Simulation summary

UMn4Al8 (space group I4/mmm) by r2SCAN → ħω_p 3.54 eV, v_F,rms 4.23 ×10⁵ m/s, interconnect figure of merit ρλ 18.8 ×10⁻¹⁶ Ω m², lowest plasma frequency ω_p 3.19 eV, Drude plasma energy (maximum over directions) 3.70 eV, ρλ along the most favorable axis 18.2 ×10⁻¹⁶ Ω m²
Pd5Cu (space group C2/m) by r2SCAN → ħω_p 5.33 eV, v_F,rms 3.72 ×10⁵ m/s, interconnect figure of merit ρλ 8.57 ×10⁻¹⁶ Ω m², lowest plasma frequency ω_p 4.90 eV, Drude plasma energy (maximum over directions) 5.68 eV, ρλ along the most favorable axis 7.50 ×10⁻¹⁶ Ω m²